DFT results

InGaZnO4 (amorphous), In atom (bonded to 5 O and 1 H; to 6 O without the defect; 2.21 Å from the defect) at an O vacancy holding two H (charge +2; as one H on metal and a hydroxyl; the missing O was bonded to 1 In and 2 Ga; nearest metals Ga at 1.9 Å, Ga at 2.1 Å, In at 2.3 Å, Zn at 2.9 Å and Zn at 3.1 Å)
functional: r²SCAN
remark: not checked against measurements; a learned potential made the glass; includes a lasting rearrangement of the glass; without the cell's charged background, about 0.2 eV higher per unit of positive charge; with the core hole its sign may differ
In 1s XPS binding energy shift (initial-state approximation) referenced to the mean of all In sites in the defect-free film: 0.44 eV
ΔEB(In 1s, initial state) with respect to the same site in the defect-free cell: 0.40 eV